Calculated properties

formula, symmetry, case, theory, remark, atomic volume [Å3/atom]
triclinic In2MgSeSTe2, "P1, #1", "P1-type order, 67% pairs of dissimilar atoms", DFT (PBEsol), -, 31
trigonal HfTa2S2Se4, "P3m1, #156", -, r2SCAN+rVV10, -, 23
tetragonal AlGa6La, "P4/mmm, #123", "ε_[110] = +3%, uniaxial", r2SCAN meta-GGA, -, 20
tetragonal Al2Fe5Cr, "I4/mmm, #139", -, r2SCAN meta-GGA, doubtful: it relaxed to a cell whose proportions differ from the given one's by over 8%, 12